Crystal	Space group	System	Method	Remark	me* [m₀]
Al7As3N2P2	No. 8	-	HSE06	doubtful	0.31
HfO4V	No. 12	biaxially strained by +2.4% in the (001) plane, cell otherwise fixed	GGA-PBEsol	doubtful	2.59